| formula | system | method | remark | log10 of net reaction events per site per second at 150 °C, disregarding competing reactions | log10 of net reaction events per site per second at 250 °C, disregarding competing reactions | log10 of net reaction events per site per second at 350 °C, disregarding competing reactions |
|---|---|---|---|---|---|---|
| SiOCH model surface of methylated a-SiO₂ (2.8 Si-CH₃/nm², 1.4 OH/nm²) | reaction [C2H3O2]* + Ru(chd)(CO)3 → [C2H3O2]Ru(chd)(CO)2* + CO (Ru(chd)(CO)3 = tricarbonyl(1,3-cyclohexadiene)ruthenium) at a full inhibitor layer of acetic acid (bound by AcOH + OH* → C2H3O2* + H2O; 0.7 per nm²), surface cell area 1.45 nm², p = 10 Pa | transition-state theory on HSE06-D3(BJ)//r2SCAN+rVV10 | not checked against measurements; an unconfirmed saddle; one patch of a glass that a learned potential made; the slab may have a lower form; with estimated vibrations | -15.8 | -12.9 | -10.9 |